formula; symmetry; functional; result
Sr₁₀Ca; C2/m, No. 12; DFT (r2SCAN); "ωp 3.07 eV; root-mean-square Fermi velocity 5.44 ×10⁵ m/s; interconnect figure of merit ρλ 29.6 ×10⁻¹⁶ Ω m²; smallest principal plasma frequency 2.96 eV; largest principal value of ωp 3.17 eV; ρ0λ along the best axis 27.8 ×10⁻¹⁶ Ω m²"
Dy₃Tl₅; Cmcm, No. 63; DFT (r2SCAN); "R at λ = 450 nm 57 %; R at λ = 550 nm 59 %; R at λ = 633 nm 62 %; R at λ = 650 nm 62 %"
NbW₂Cr; F4̄3m, No. 216; DFT (r2SCAN); "position of the reflectivity dip 610 nm; reflectivity at the bottom of the spectral dip 55 %"
Na₂NiF₄; Pbca, No. 61; r2SCAN+U; magnetic moment per atom 0.0 Bohr magnetons per atom